gas-phase dissociative ionization e⁻ + CF2=CFCH=CH2 → C2F3⁺ + C2H3 + 2 e⁻, parent molecule: 1,1,2-trifluoro-1,3-butadiene by CCSD(T)//ωB97X-D3(BJ) (remark: a ground state's spin is unsure) -> thermochemical threshold at 0 K 15.43 eV